With LDA, we obtain for a (100)-oriented surface of Ag$_{2}$As$_{2}$Sr (space group No. 129) (4.4 Å film) (remark: doubtful: it includes the strain energy of another functional's geometry) a surface energy γ of 0.78 J m-2.